Computed values

According to PBEsol0, zinc-blende aluminum arsenide (space group F-43m) ((001) biaxial strain, ε = -1.5%) has a computed minimum vertical band gap of 3.265 eV. Experiment gives unstrained AlAs (F-43m) a smallest direct gap of 2.9 eV (300 K).
At the hybrid DFT (HSE06) level, ordered Sc0.6In0.4N (space group I4/mmm) ((001) biaxial strain, ε = +1%) shows a computed minimum vertical band gap of 1.462 eV.